DFT results

crystal, method, result
lanthanum phosphide (100) (Fm-3m) with a bismuth diselenide (10-1) (C2/m) overlayer, r²SCAN+rVV10, work of separation 1.34 J/m²; shortest distance across 2.24 Å; interface dipole 0.739 eV
film of tin monoxide (001) (P4/nmm) on silicon diselenide (010) (Ibam), r²SCAN+rVV10 with HSE06 band edges, valence offset (film less substrate) 1.88 eV; conduction offset (film less substrate) -0.537 eV